| Compound | Space group | Functional | Lowest optical phonon at the zone centre (negative if imaginary) [cm⁻¹] |
|---|---|---|---|
| Cu2PbCl6 | R3 | HSE06+D3(BJ) | 61.38 |